Q: What does HSE06 + spin-orbit coupling give for In0.1875Ga0.8125P0.5Sb0.5/AlP on GaAs(001)?
A: The barrier height for electrons going from In₀.₁₈₇₅Ga₀.₈₁₂₅P₀.₅Sb₀.₅ to AlP is -0.645 eV, the barrier height for holes going from In₀.₁₈₇₅Ga₀.₈₁₂₅P₀.₅Sb₀.₅ to AlP is 1.42 eV, the calculated band gap Eg of In₀.₁₈₇₅Ga₀.₈₁₂₅P₀.₅Sb₀.₅ is 1.11 eV and the calculated band gap Eg of AlP is 1.89 eV.

Q: What does r²SCAN+rVV10 with HSE06 band edges give for the tetragonal zirconia-type HfO₂(001)–Cr(110) interface?
A: The n-type barrier height is 1.76 eV.